Simulation summary

- ordered Sn0.5Ge0.5O2, 2D sheet, +1.6% uniaxial strain along the shortest lattice vector, other dimensions fixed: DFT-HSE06 calculated VBM–CBM gap 4.5 eV
- TiTa in Cmmm, #65, (001) in-plane biaxial strain of +1%: rSCAN calculated VBM–CBM gap 0.0 eV
- ordered In0.25Ga0.25Al0.5N in P3m1, #156, under uniaxial strain of +2% in the [0001] direction: PBE0@PBE calculated VBM–CBM gap 2.8 eV
- GeSi2 in C2/m, #12, (001) in-plane biaxial strain of -4.5%: HSEsol calculated VBM–CBM gap 0.3 eV